{"formula": "La₄N₂S", "sg": "C2/m", "xc": "DFT-r2SCAN", "average QTAIM atomic volume of La [Å³]": 27.2, "average QTAIM atomic volume of N [Å³]": 15.7, "average QTAIM atomic volume of S [Å³]": 28.4}